Computed values

MgHN (Ama2, no. 40), O on the N site, 1/16 substitution | DFT (LDA) | calculated maximum bandgap in the neighbourhood of the Fermi energy: 2.262 eV | calculated ε(lowest unoccupied) − ε(highest occupied): 0.000 eV
YRhZn4 (F-43m) | SOGGA | formation energy: -0.48 eV atom⁻¹
NiIrTiSc(1 1 0) surface (F-43m, no. 216), thickness t = 8.8 Å | rev-vdW-DF2 | work function Φ: 4.03 eV
GaPdSc, film with its surfaces parallel to the (001) planes, around 8 angstroms thick, outermost gallium swapped out for aluminum | hybrid DFT (HSE06) | calculated electronic band gap: 0.00 eV
ZnLa2Mg(1 1 0) surface (P4/mmm, no. 123), thickness t = 5.3 Å | DFT (r2SCAN) | specific surface energy: 0.83 J/m^2
Al9Cu4Pt2 (R3, no. 146), neutral Al vacancy defect (site 4 of 5), supercell size: 30 atoms, reference: pure elements | PET-OMat-S (machine-learned potential) | defect formation energy: 1.25 eV
MgCd3SSe3 (Cm), (010) surface, 6.4 Å film | PET-MAD-S 1.6 (machine-learned potential) | specific surface energy: 0.42 J/m^2
Ta2MoCo9 (P-3m1), (0001) surface, 12.4 Å film | hybrid DFT (HSE06) (remark: doubtful: it includes the strain energy of another functional's geometry) | specific surface energy: 3.02 J/m^2